Computed values

When a 2D sheet of HSi3 (outermost H replaced by F) is calculated with r2SCAN, the ionization potential is 6.90 eV.

We ran SevenNet-l3i5+D3(BJ) (machine-learned potential) on a 2D sheet of MgO3Sn2 [Cmc2_1, orthorhombic] (number of layers: 1) and found that its energy of formation is -1.61 eV per atom.

In the lab, ZnSe (F-43m) shows an electron affinity of 3.9 eV. We ran PBEsol on the (10-10) surface of wurtzite ZnSe [P63mc] (7.0 Å film) and found that its electron affinity is 3.99 eV.

When the (001) surface of O3SnZn [C2/m, monoclinic] (5.8 Å thick) is calculated with LDA, the electron affinity is 5.92 eV.

We ran LDA on AgGaLi2Mg4 [P4/mmm, tetragonal] and found that its density of states within about 0.4 eV of the Fermi level is 0.253 states/eV per atom.

We ran PBE+D3(BJ) on PtS4Sn [P2/m, monoclinic] and found that its lattice constant a is 5.317 Å, its lattice constant b is 3.628 Å and its lattice constant c is 6.249 Å.

When neutral lithium in an interstitial position (Li_i) in CuIn2O4 [I4_1/amd, tetragonal] (28 atoms per supercell) is calculated with vdW-DF-cx, the density of states within about 0.4 eV of the Fermi level is 0.512 states/eV per atom, the spin polarisation near the Fermi level is -50.10 %, the net spin moment of the cell is 2.744 μB and the largest spin moment on one atom is 0.496 μB.

When a 2D sheet of InTe [P6_3/mmc, hexagonal] (number of layers: 1) is calculated with r²SCAN+rVV10, the energy of formation is -0.38 eV per atom.

We ran PBE+D3(BJ) on a neutral germanium vacancy (VGe) (site 1 of 5) in Ge5N8Si [Pm, monoclinic] (supercell size: 28 atoms, reference: pure elements) (remark: doubtful: it includes the strain energy of another functional's geometry) and found that its defect formation energy is 8.92 eV.

When a 2D sheet of 3R-S2W [R3m, rhombohedral] (number of layers: 1) is calculated with PBE+D3(BJ), the cleavage energy is 0.55 J/m².

When neutral antisite copper on the indium sublattice (CuIn) in delafossite CuInO2 [R-3m, rhombohedral] (-2% biaxial (0001) strain, 28-atom supercell, elemental reference states) is calculated with PBE, the defect formation energy is 2.61 eV.

We ran PBEsol on HfN2Zr [P-6m2, hexagonal] (remark: without LO-TO splitting) and found that its top optical phonon is 656 cm⁻¹.

When the (100) surface of GeNiPtSi [Pmn2_1, orthorhombic] (3.5 Å thick) is calculated with LDA, the density of states within about 0.2 eV of the Fermi level is 0.614 states/eV per atom.

We ran WC on neutral antisite titanium on the ruthenium sublattice (TiRu) in O4RuTi [P-42_1m, tetragonal] (supercell size: 24 atoms, reference: pure elements) (remark: doubtful: it includes the strain energy of another functional's geometry) and found that its defect formation energy is -6.02 eV.

We ran PBE+D3(BJ) on As substituting for S in HfReS2Se2 [P-6m2] (1 in 8) and found that its density of states within about 0.4 eV of the Fermi level is 0.411 states/eV per atom.

We ran GFN1-xTB (tight binding) on Hf substituting for Zr in ZrMoS4 [Pmmn] (1 in 4) (remark: doubtful: it relaxed to a cell whose proportions differ from the given one's by over 8%) and found that its density of states within about 0.4 eV of the Fermi level is 0.568 states/eV per atom.